compound & case & method & remark & result \\
\hline
F on O's site in amorphous Ga-Zn oxide (Ga:Zn = 5:1) & at an O site originally bonded to Ga at 1.83 Å, Ga at 1.86 Å, Ga at 1.93 Å & HSE06 & a learned potential made the glass; not checked against measurements; one site in one model & V_O filling energy per ½F$_{2}$ (charge 0 vacant, +1 occupied, ε$_{F}$ at the CBM, negative if energy is released) -3.39 eV; V_O filling energy per ½F$_{2}$ (charge +2 vacant, +1 occupied, ε$_{F}$ at the CBM, negative if energy is released) -5.60 eV \\
N_O in amorphous Ga-Zn oxide (Ga:Zn = 1:2) & original O-site coordination: 1 Ga + 3 Zn at 1.85, 1.97, 2.02 and 2.12 Å, respectively & HSE06 & a learned potential made the glass; not checked against measurements, and a related check on crystals missed; one site in one model & V_O filling energy per ½N$_{2}$ (charge 0 vacant, -1 occupied, ε$_{F}$ at the CBM, negative if energy is released) 0.37 eV; V_O filling energy per ½N$_{2}$ (charge +2 vacant, -1 occupied, ε$_{F}$ at the CBM, negative if energy is released) -0.26 eV \\